B3LYP-D4/C-PCM predicts that the second TS of F⁻-induced Y–O bond scission in aqueous YCl$_{2}$(H$_{2}$O)-OY(OH)$_{2}$(H$_{2}$O) (a molecular model of Y$_{2}$O$_{3}$) (3 further explicit waters, etchant at 1 mol/L, a path on which the metal first binds the new group; at this point: Y-O breaks and H transfer) has an Y(central)–O(leaving) bond length of 2.697 angstrom and an imaginary-mode frequency ν$_{i}$ (magnitude) of 664 cm-1. B3LYP-D4/C-PCM predicts that the first intermediate in the aqueous cleavage of the Y-O bond of YF2(H2O)-OY(OH)2(H2O) (a cluster model of Y2O3) by H2O2 (keeping its O-O bond) (3 further explicit waters, etchant at 1 mol/L, a path on which the metal first binds the new group; at this point: with the bond whole and a new group other than water on the metal) has an Y(central)–O(leaving) bond length of 2.268 angstrom.